Simulation summary

DFT-PBEsol predicts that SnSrNa2I6 [R3] has a static dielectric constant of 10.
DFT-PBEsol predicts that moganite (SiO2) [C2/c] (+0.5% biaxial strain in the (010) plane) has a static dielectric constant of 5. Measurements on unstrained SiO2 (phase not stated) find a static permittivity of 4 (298 K).
DFT-PBEsol gives Ag3TaSSe3 [R3m] (-2.25% biaxial strain in the (0001) plane) a static dielectric constant of 6.
DFT-r2SCAN gives LiNaAl2S4 [I-4] (on the lattice of LiAgAl2S4) a static dielectric constant of 6.
DFT-PBEsol gives Sr2Li3NaTe4 [Cm] a static dielectric constant of 10.
DFT-PBEsol gives Zn3Mg2S2SeTe2 [Cm] (remark: doubtful) a static dielectric constant of 10.
DFT-r2SCAN predicts that Cs3K2AgSb2 [R-3m] has a static dielectric constant of 12.
DFT-r2SCAN predicts that PtHfLi4O6 [C2] has a static dielectric constant of 19.
DFT-r2SCAN gives InPS3Se [P1] (+3% uniaxial strain along [001]) a static dielectric constant of 9.
DFT-r2SCAN gives Ca3SiO5 [P-43m] (fixed Ca3GeO5 cell) a static dielectric constant of 13.
DFT-PBEsol gives CuGaCl4 [I-4] (-1% biaxial strain in the (001) plane) a static dielectric constant of 5.
BLYP gives InAl3As4 [P-43m] (under 3 GPa pressure) (remark: doubtful) a static dielectric constant of 13.